DFT results

Within r²SCAN+rVV10, BaBiAlS$_4$ (No. 11) (remark: elastically unstable) is found to have a C46 of -8.7 GPa. Within r²SCAN+U, RbPuV$_2$O$_8$ (No. 12) is found to have a modulus of the vanadium nuclear quadrupole coupling e²Qq/h of 3.68 MHz and a highest V NQR frequency of 0.756 MHz. Hf$_3$Al$_2$ (No. 136) was studied in r2SCAN (remark: metallic, and in good metals electrons carry most of the heat), where its B/G equals 1.62, its P-wave velocity V$_P$ equals 4.72 km/s, its shear wave velocity equals 2.75 km/s, its average speed of sound equals 3.05 km/s, its Debye temperature equals 337 K and its amorphous limit of the lattice thermal conductivity equals 0.78 W/m-K. Ho2(C2O4)(HPO3)2·4H2O (P-1) was studied in r2SCAN, where its average QTAIM charge of Ho equals 2.33 e, its average QTAIM charge of H equals 0.39 e, its average QTAIM charge of C equals 1.76 e, its average QTAIM charge of P equals 3.67 e and its average QTAIM charge of O equals -1.39 e. cubic Rb$_2$Te was studied in r²SCAN+rVV10, where its B/G equals 2.54, its P-wave velocity V$_P$ equals 2.51 km/s, its shear wave velocity equals 1.27 km/s, its average speed of sound equals 1.43 km/s, its Debye temperature equals 115 K and its amorphous limit of the lattice thermal conductivity equals 0.21 W/m-K. Within r2SCAN, Zn$_5$Al$_2$S$_8$ (No. 119) is found to have an effective mass of holes in the a–b plane of 1.9 m0 and an effective hole mass along the crystallographic c axis of 1.2 m0. Within r2SCAN, NpPu2As2N2 (C2/m) is found to have a ΔH$_f$ of -1.43 eV/atom. Within r2SCAN, LiCaUN3 (P21/m) is found to have an energy spacing of the two uppermost valence bands of 0.07 eV.